compound	symmetry	case	method	remark	result
monoclinic zirconium(IV) oxide	P2₁/c	Liᵢ center, lowest-energy structure on the migration pathway	PBEsol	a rival form or path lies close; not checked against measurements	lowest principal elastic dipole moment at charge +1 and EF = Ev (positive sign: defect expands the lattice) -2.8 eV; intermediate principal value of the force dipole tensor (elastic dipole, positive for dilation of the crystal) in the +1 charge state, EF at the valence band top 2.1 eV; largest principal value of the elastic dipole tensor in charge state +1 with the Fermi level at the VBM (positive for lattice expansion) 7.1 eV
zinc-blende SiGe	F-43m	P on Ge's site next to a vacancy of Si, an ordered alloy, in its lowest form at each charge	HSE06	not checked against measurements	lowest principal elastic dipole moment at charge +1 and EF = Ev (positive sign: defect expands the lattice) -14.2 eV; intermediate principal value of the force dipole tensor (elastic dipole, positive for dilation of the crystal) in the +1 charge state, EF at the valence band top -13.1 eV; largest principal value of the elastic dipole tensor in charge state +1 with the Fermi level at the VBM (positive for lattice expansion) 5.4 eV
A-type lanthanum sesquioxide	-	Oᵢ-Hᵢ associate, lowest-energy structure taken separately for each charge	DD-r2SCAN	the same atoms are lower as another defect; the pair may not be bound; the supercell may bias an open shell's anisotropy; not checked against measurements	lowest principal elastic dipole moment at charge +2 and EF = Ev (positive sign: defect expands the lattice) 14.8 eV; intermediate principal value of the force dipole tensor (elastic dipole, positive for dilation of the crystal) in the +2 charge state, EF at the valence band top 17.3 eV; largest principal value of the elastic dipole tensor in charge state +2 with the Fermi level at the VBM (positive for lattice expansion) 20.7 eV
wurtzite zinc monoxide	P6₃mc	Fᵢ center, lowest-energy structure on the migration pathway	r²SCAN	a rival form or path lies close; not checked against measurements	lowest principal elastic dipole moment at charge -1 and EF = Ev (positive sign: defect expands the lattice) 5.1 eV; intermediate principal value of the force dipole tensor (elastic dipole, positive for dilation of the crystal) in the -1 charge state, EF at the valence band top 5.2 eV; largest principal value of the elastic dipole tensor in charge state -1 with the Fermi level at the VBM (positive for lattice expansion) 5.2 eV